{"formula": "Co2HfSiGe", "sg": "Cmcm, #63", "xc": "optB88-vdW", "remark": "doubtful: it includes the strain energy of another functional's geometry", "mixing energy relative to Co2HfSi2 and Co2HfGe2 in the I4/mmm structure [meV atom⁻¹]": 1.480}
{"formula": "ordered Co2HfSi1.5Ge0.5", "sg": "Amm2, #38", "xc": "HISS+SOC", "remark": "doubtful: it includes the strain energy of another functional's geometry", "mixing energy relative to Co2HfSi2 and Co2HfGe2 in the I4/mmm structure [meV atom⁻¹]": 0.891}